First-principles data

crystal & space group & case & theory & remark & result \\
\hline
ordered CaIrGe$_{0.5}$Si$_{0.5}$ & P4mm, no. 99 & neutral missing Ge atom (V$_{Ge}$), 24-atom supercell, referenced to the pure elements & r2SCAN & - & energy of formation 2.77 eV \\
ordered Cd$_{0.5}$Mg$_{0.125}$Zn$_{0.375}$O & P1, no. 1 & - & r2SCAN & - & calculated density 5.941 g/cm^3; mean nearest-neighbor separation 2.027 Å; lattice constant a 5.871 Å; cell length b 6.737 Å; unit-cell parameter c 6.858 Å; average bond length from Zn to its 4 closest atoms 1.986 Å \\
Cu3 Ge2 Sr1 & C2/m, no. 12 & - & r²SCAN+D3(BJ)-ATM & - & DOS near E$_F$ (about ±0.4 eV) 0.383 states/eV per atom \\
Hf1 Pd1 Si1 & Pnma, no. 62 & Ta substituting for Hf (Ta$_{Hf}$), 1/16 substitution & PET-OMat-S (machine-learned potential) & - & substitutional energy 0.93 eV \\
Al2 Mg1 O6 Ti1 & R3, no. 146 & S substituting for O (S$_{O}$) (site 1 of 2), 1/24 substitution & HSE06 & - & substitutional energy 5.41 eV \\
Hg1 Li4 P2 & R-3m, no. 166 & Zn substituting for Li (Zn$_{Li}$) (6-fold site), 1/16 substitution & r2SCAN & - & lattice constant a 4.290 Å; unit-cell parameter c 24.42 Å; average distance from the impurity site to the 6 nearest atoms 2.555 Å; change in average atomic volume -2.045 % \\
Hf3 Ni4 Si4 & Immm, no. 71 & Y substituting for Hf (Y$_{Hf}$) (6-fold site), 1/9 substitution & HSE06 & - & DOS near E$_F$ (about ±0.4 eV) 0.278 states/eV per atom \\
Hf1 Mg1 Pt2 Sb2 & Fdd2, no. 43 & neutral Mg-on-Pt antisite (Mg$_{Pt}$), 24-atom supercell, referenced to the pure elements & PET-OMAD-S (machine-learned potential) & - & energy of formation 3.50 eV \\
Ta2Nb6AsP7 & Pm & neutral P vacancy (site 2 of 7), 32-atom cell, from the pure elements & HSE06 & doubtful: it includes the strain energy of another functional's geometry & energy of formation 4.59 eV \\
Ba1 Bi1 Br1 Ca1 & R-3m, no. 166 & neutral Ca-on-Bi antisite (Ca$_{Bi}$), simulation box of 32 atoms & WC & doubtful: a missing or small moment may come from starting with too little spin, or none & total spin moment m$_s$ of the cell 0.000 μB; max. atomic spin moment m$_s$ 0.000 μB \\
Pt2 Se6 Sn1 & P-31m, no. 162 & two-dimensional (2D) nanosheet, number of layers: 1 & HSEsol & - & EA 4.12 eV \\
ordered Sn$_{0.6}$Ge$_{0.3}$Si$_{0.1}$ & Cm, no. 8 & - & HSE06 & - & DOS near E$_F$ (about ±0.4 eV) 0.068 states/eV per atom \\